## YMnSi (No. 129), (001) surface plane, spin-unpolarized
r²SCAN+rVV10 results
work function φ: 3.2 eV